According to HSE06, a neutral Zn monovacancy (V_Zn) (next to 2 Ni and 9 Zn) in NiZn6 (space group Cmcm) (28-atom cell, Ni-rich) (remark: doubtful: it includes the strain energy of another functional's geometry) has a defect formation energy of 0.7 eV.
At the r2SCAN+rVV10 level, NiSiO3 (space group C2/c) shows an enthalpy of formation of -2.3 eV atom⁻¹.
According to r2SCAN, La8As3PSe4 (space group C2) has an As–neighbour distance averaged over the 6 closest atoms of 3.046 Å and a P–neighbour distance averaged over the 6 closest atoms of 2.998 Å.
According to PBEsol, an IrCo4Pt(10-10) slab (space group P-3m1) (9.0 Å film) has a total magnetic moment per atom of 1.3 μB per atom.